Computed values

r²SCAN on HSE06 geometries run on monoclinic zirconium oxide (P21/c, No. 14), Ag-for-Zr substitution (Ag(Zr)), charge 0, spin 1/2, about C1 symmetry, nucleus: Zr with 7 O at 2.06 to 2.25 Å, 4.76 Å from the atom with the most spin (remark: a lower, rearranged state exists) finished: e²qQ/h (⁹¹Zr) = -32.0 MHz, N↑ − N↓ in the atom's Voronoi cell = 0.002 electrons